Simulation summary

| Compound | Symmetry | Method | Result |
|---|---|---|---|
| Ta2Pd9Cu | P4/mmm | r2SCAN | imaginary part of the dielectric constant due to interband transitions at 0.5 eV 15; imaginary part of the dielectric constant due to interband transitions at 0.75 eV 14; imaginary part of the dielectric constant due to interband transitions at 1 eV 31; imaginary part of the dielectric constant due to interband transitions at 1.25 eV 39; imaginary part of the dielectric constant due to interband transitions at 1.5 eV 40; imaginary part of the dielectric constant due to interband transitions at 2 eV 41 |
| hexagonal MnPtGa | #194 | r2SCAN | imaginary part of the dielectric constant due to interband transitions at 3 eV 9.8; imaginary part of the dielectric constant due to interband transitions at 5 eV 7.5 |
| tetragonal La-Y compound La3Y | #139 | r2SCAN | imaginary part of the dielectric constant due to interband transitions at 0.5 eV 93; imaginary part of the dielectric constant due to interband transitions at 0.75 eV 63; imaginary part of the dielectric constant due to interband transitions at 1 eV 52; imaginary part of the dielectric constant due to interband transitions at 1.25 eV 39; imaginary part of the dielectric constant due to interband transitions at 1.5 eV 28; imaginary part of the dielectric constant due to interband transitions at 2 eV 20 |
| trigonal La-Y-Pt compound LaY3Pt8 | #156 | r2SCAN | imaginary part of the dielectric constant due to interband transitions at 0.5 eV 74; imaginary part of the dielectric constant due to interband transitions at 0.75 eV 59; imaginary part of the dielectric constant due to interband transitions at 1 eV 37; imaginary part of the dielectric constant due to interband transitions at 1.25 eV 35; imaginary part of the dielectric constant due to interband transitions at 1.5 eV 28; imaginary part of the dielectric constant due to interband transitions at 2 eV 22 |
| Mg3TiTa3N8 | R-3m | r2SCAN | imaginary part of the dielectric constant due to interband transitions at 0.5 eV 4.3; imaginary part of the dielectric constant due to interband transitions at 0.75 eV 1.6; imaginary part of the dielectric constant due to interband transitions at 1 eV 1.9; imaginary part of the dielectric constant due to interband transitions at 1.25 eV 0.45; imaginary part of the dielectric constant due to interband transitions at 1.5 eV 0.13; imaginary part of the dielectric constant due to interband transitions at 2 eV 0.29 |
| tetragonal Sr4PtAsO | #107 | r²SCAN+rVV10 | imaginary part of the dielectric constant due to interband transitions at 0.5 eV 2.7; imaginary part of the dielectric constant due to interband transitions at 0.75 eV 3.2; imaginary part of the dielectric constant due to interband transitions at 1 eV 4.4; imaginary part of the dielectric constant due to interband transitions at 1.25 eV 5.4; imaginary part of the dielectric constant due to interband transitions at 1.5 eV 3.3; imaginary part of the dielectric constant due to interband transitions at 2 eV 6.9 |
| tetragonal Lu-Au-In compound Lu2Au2In | #127 | r2SCAN | imaginary part of the dielectric constant due to interband transitions at 3 eV 13; imaginary part of the dielectric constant due to interband transitions at 5 eV 5.1 |
| orthorhombic zirconium cobalt germanide (ZrCo6Ge6) | #71 | r2SCAN | imaginary part of the dielectric constant due to interband transitions at 3 eV 14; imaginary part of the dielectric constant due to interband transitions at 5 eV 15 |
| hexagonal yttrium cobalt aluminum silicide (Y3CoAl3Si2) | #189 | r2SCAN | imaginary part of the dielectric constant due to interband transitions at 0.5 eV 12; imaginary part of the dielectric constant due to interband transitions at 0.75 eV 7.2; imaginary part of the dielectric constant due to interband transitions at 1 eV 17; imaginary part of the dielectric constant due to interband transitions at 1.25 eV 21; imaginary part of the dielectric constant due to interband transitions at 1.5 eV 20; imaginary part of the dielectric constant due to interband transitions at 2 eV 23 |
| tetragonal yttrium copper antimonide (YCuSb2) | #129 | r2SCAN | imaginary part of the dielectric constant due to interband transitions at 0.5 eV 20; imaginary part of the dielectric constant due to interband transitions at 0.75 eV 19; imaginary part of the dielectric constant due to interband transitions at 1 eV 17; imaginary part of the dielectric constant due to interband transitions at 1.25 eV 16; imaginary part of the dielectric constant due to interband transitions at 1.5 eV 16; imaginary part of the dielectric constant due to interband transitions at 2 eV 17 |
| orthorhombic Fe-Pd-Cu compound FePd4Cu | #65 | r2SCAN | imaginary part of the dielectric constant due to interband transitions at 3 eV 10; imaginary part of the dielectric constant due to interband transitions at 5 eV 5.3 |
| orthorhombic SrSeBr | #64 | r²SCAN+rVV10 | imaginary part of the dielectric constant due to interband transitions at 3 eV 0.13; imaginary part of the dielectric constant due to interband transitions at 5 eV 1.5 |
| monoclinic Y-Ir-Ga compound Y2IrGa | #11 | r2SCAN | imaginary part of the dielectric constant due to interband transitions at 0.5 eV 71; imaginary part of the dielectric constant due to interband transitions at 0.75 eV 46; imaginary part of the dielectric constant due to interband transitions at 1 eV 39; imaginary part of the dielectric constant due to interband transitions at 1.25 eV 26; imaginary part of the dielectric constant due to interband transitions at 1.5 eV 17; imaginary part of the dielectric constant due to interband transitions at 2 eV 15 |
| Sc3ZrCu2 | P4mm | r2SCAN | imaginary part of the dielectric constant due to interband transitions at 3 eV 8.4; imaginary part of the dielectric constant due to interband transitions at 5 eV 6.6 |
| tetragonal Mg-Pt-In compound Mg2PtIn8 | #123 | r2SCAN | imaginary part of the dielectric constant due to interband transitions at 3 eV 6.1; imaginary part of the dielectric constant due to interband transitions at 5 eV 2.4 |
| tetragonal Cr-Ni-Rh compound CrNi2Rh5 | #139 | r2SCAN | imaginary part of the dielectric constant due to interband transitions at 3 eV 18; imaginary part of the dielectric constant due to interband transitions at 5 eV 4.7 |
| orthorhombic Nb-Rh-Ir compound Nb12Rh3Ir | #47 | r2SCAN | imaginary part of the dielectric constant due to interband transitions at 3 eV 19; imaginary part of the dielectric constant due to interband transitions at 5 eV 13 |
| orthorhombic zirconium niobium silicide (ZrNb2Si) | #63 | r2SCAN | imaginary part of the dielectric constant due to interband transitions at 3 eV 17; imaginary part of the dielectric constant due to interband transitions at 5 eV 11 |
| VW2Ru9 | P4/mmm | r2SCAN | imaginary part of the dielectric constant due to interband transitions at 3 eV 30; imaginary part of the dielectric constant due to interband transitions at 5 eV 10 |
| Sr4CaNb3O12 | Im-3m | r2SCAN | imaginary part of the dielectric constant due to interband transitions at 3 eV 0.04; imaginary part of the dielectric constant due to interband transitions at 5 eV 2.5 |
| hexagonal Hf-Pd-Zn compound Hf2PdZn3 | #191 | r2SCAN | imaginary part of the dielectric constant due to interband transitions at 0.5 eV 66; imaginary part of the dielectric constant due to interband transitions at 0.75 eV 46; imaginary part of the dielectric constant due to interband transitions at 1 eV 27; imaginary part of the dielectric constant due to interband transitions at 1.25 eV 23; imaginary part of the dielectric constant due to interband transitions at 1.5 eV 24; imaginary part of the dielectric constant due to interband transitions at 2 eV 17 |
| orthorhombic scandium nickel phosphide (Sc3Ni4P4) | #71 | r2SCAN | imaginary part of the dielectric constant due to interband transitions at 3 eV 13; imaginary part of the dielectric constant due to interband transitions at 5 eV 9.3 |
| cubic W-Mo compound W3Mo | #225 | r2SCAN | imaginary part of the dielectric constant due to interband transitions at 0.5 eV 28; imaginary part of the dielectric constant due to interband transitions at 0.75 eV 32; imaginary part of the dielectric constant due to interband transitions at 1 eV 24; imaginary part of the dielectric constant due to interband transitions at 1.25 eV 19; imaginary part of the dielectric constant due to interband transitions at 1.5 eV 21; imaginary part of the dielectric constant due to interband transitions at 2 eV 25 |
| hexagonal Hf6Si2B | #189 | r2SCAN | imaginary part of the dielectric constant due to interband transitions at 3 eV 9.1; imaginary part of the dielectric constant due to interband transitions at 5 eV 8.4 |